formula & space group & method & spin stiffness D [meV Å²] & exchange stiffness [pJ/m] \\
\hline
K3Cd2PtO6 & C2/m, #12 & r²SCAN & 375 & 0.87 \\
Ba3YIr2O9 & P-3m1, #164 & r²SCAN & 332 & 1.9 \\
V2Ru3Ge & Cmmm, #65 & r²SCAN & 1120 & 3.9 \\
Nb2Co3Zn & P6_3/mmc, #194 & r²SCAN & 578 & 18 \\